We ran r2SCAN on Ni2RuS4 (space group Imma, no. 74) and found that its magnetic transition temperature from mean-field theory (MFT) is 274 K and its Curie-Weiss temperature θ_CW is 184 K.
We ran r2SCAN on Ni6InAl (space group P4/mmm) and found that its N_3d(E_F) of Ni in states/(eV·Ni atom) is 0.60, its N_5s(E_F) of In in states/(eV·In atom) is 0.12, its N_5p(E_F) of In in states/(eV·In atom) is 0.14 and its N_3p(E_F) of Al in states/(eV·Al atom) is 0.13.